Simulation summary

| Crystal | System | Functional | Remark | Result |
|---|---|---|---|---|
| amorphous oxide of Ga and Zn in the atomic ratio 2:1 | H atom (neighbours Ga at 1.67 Å (which has 4 O), Zn at 1.86 Å (4 O); nearest O at 2.43 and 2.50 Å) at an O vacancy holding one H (charge 0; as H on metal; the missing O was bonded to 2 Ga and 2 Zn; nearest metals Ga at 1.8 Å, Ga at 2.0 Å, Zn at 2.1 Å, Zn at 2.7 Å and Zn at 2.8 Å) | HSE06 on r²SCAN geometries | not checked against measurements; a learned potential made the glass; this form is never the stable one in HSE06 | A_iso(¹H) 146 MHz; principal hyperfine parameter Aii of ¹H (smallest in magnitude) 141 MHz; principal value of A(¹H) with the second-largest magnitude 144 MHz; A_max(¹H) (hyperfine principal value of largest magnitude) 152 MHz |
| amorphous Ga-Zn oxide (Ga:Zn = 1:1) | H that isn't a hydroxyl's at an O vacancy holding one H (charge 0; with one electron trapped on metals) | r2SCAN meta-GGA | not checked against measurements; a learned potential made the glass; such forms are almost never the stable ones; some sites may ionize in a larger cell; some sites aren't minima in HSE06 | Fermi contact term for ¹H, mean over the 12 sites bonded to 1 Ga and 1 Zn 71 MHz; ¹H isotropic hyperfine interaction, mean for the 9 sites bonded to 2 Zn 59 MHz |
| amorphous mixed oxide of indium, gallium and zinc in the atomic proportions 2:1:1 | H that isn't a hydroxyl's at an O vacancy holding one H (charge 0; with one electron trapped on metals) | LAK on r²SCAN geometries | not checked against measurements; a learned potential made the glass; such forms are almost never the stable ones; some sites may ionize in a larger cell; some sites ionize in HSE06; some sites have a separate and much higher structure than the next lower charge's | mean ¹H A_iso over 12 sites 83 MHz; minimum isotropic ¹H HFCC across 12 sites 5.0 MHz; maximum ¹H Fermi contact term among 12 sites 220 MHz; 1σ spread in A_iso(¹H) across 12 sites 74 MHz |
| amorphous mixed oxide of indium, gallium and zinc in the atomic proportions 1:3:6 | H atom (neighbours Ga at 1.74 Å (which has 3 O), Zn at 1.81 Å (3 O); nearest O at 2.72 and 2.82 Å) at an O vacancy holding one H (charge 0; as H on metal; the missing O was bonded to 2 Ga and 2 Zn; nearest metals Zn at 2.0 Å, Zn at 2.1 Å, Ga at 2.1 Å, Ga at 2.3 Å and Zn at 3.1 Å) | LAK on r²SCAN geometries | not checked against measurements; a learned potential made the glass; this form is never the stable one in HSE06 | A_iso(¹H) 49.6 MHz; principal hyperfine parameter Aii of ¹H (smallest in magnitude) 45.1 MHz; principal value of A(¹H) with the second-largest magnitude 46.0 MHz; A_max(¹H) (hyperfine principal value of largest magnitude) 57.7 MHz |
| amorphous mixed oxide of indium, gallium and zinc in the atomic proportions 4:1:1 | H atom (neighbours Zn at 1.75 Å (which has 4 O), Ga at 1.80 Å (4 O), In at 2.40 Å (4 O); nearest O at 2.52 and 2.55 Å) at an O vacancy with one H 3.5 Å away (charge 0; as H on metal; the missing O was bonded to 2 In, 1 Ga and 1 Zn; the metals nearest to the vacant site are Zn at 1.9 Å, In at 1.9 Å, Zn at 2.7 Å, In at 2.7 Å and In at 3.5 Å) | HSE06 on r²SCAN geometries | not checked against measurements; a learned potential made the glass; it may ionize in a larger cell; this form is never the stable one in HSE06 | A_iso(¹H) 33 MHz; principal hyperfine parameter Aii of ¹H (smallest in magnitude) 31.2 MHz; principal value of A(¹H) with the second-largest magnitude 31.5 MHz; A_max(¹H) (hyperfine principal value of largest magnitude) 36.4 MHz |
| amorphous oxide of Ga and Zn in the atomic ratio 5:1 | H atom (neighbours Ga at 1.54 Å (which has 3 O), Zn at 2.23 Å (4 O); nearest O at 2.63 and 2.66 Å) at an O vacancy holding one H (charge 0; as H on metal; the missing O was bonded to 2 Ga and 1 Zn; nearest metals Ga at 1.6 Å, Zn at 2.1 Å, Ga at 2.8 Å, Ga at 3.1 Å and Ga at 3.2 Å) | HSE06 on r²SCAN geometries | not checked against measurements; a learned potential made the glass; this form is never the stable one in HSE06 | A_iso(¹H) 4.7 MHz; principal hyperfine parameter Aii of ¹H (smallest in magnitude) 3.5 MHz; principal value of A(¹H) with the second-largest magnitude 3.9 MHz; A_max(¹H) (hyperfine principal value of largest magnitude) 6.7 MHz |
| amorphous In-Ga-Zn oxide (In:Ga:Zn = 1:4:1) | H atom (neighbours Ga at 1.57 Å (which has 4 O); nearest O at 2.48 and 2.48 Å) at an O vacancy with one H 2.3 Å away (charge 0; as H on metal; the missing O was bonded to 1 In and 2 Ga; the metals nearest to the vacant site are Ga at 1.7 Å, Ga at 2.0 Å, In at 2.2 Å, Zn at 3.1 Å and Ga at 3.2 Å) | LAK on r²SCAN geometries | not checked against measurements; a learned potential made the glass; this form is never the stable one in HSE06 | A_iso(¹H) 126 MHz; principal hyperfine parameter Aii of ¹H (smallest in magnitude) 123 MHz; principal value of A(¹H) with the second-largest magnitude 124 MHz; A_max(¹H) (hyperfine principal value of largest magnitude) 131 MHz |